DFT results

Calculations on the reaction Sn-O + H2O → Sn-OH + H-O of one molecule with one Sn-O bond in amorphous SnO2 network (single representative site, originally r(Sn–O) = 2.05 Å, 6 O on the target Sn, 3 Sn on the leaving O, angles to the bond 102°/130°, molecule alongside prior to reaction) with r²SCAN+rVV10 (remark: a learned potential made the glass; other bonds change too) yield a d(Sn–O) between the attacked and leaving atoms of 2.42 angstrom, a d(Sn–O) between the attacked atom and the O from the molecule of 2.90 angstrom, a d(O_molecule–H_transferred) of 1.04 angstrom and an internuclear distance r from the migrating H to the leaving-group O of 1.42 angstrom.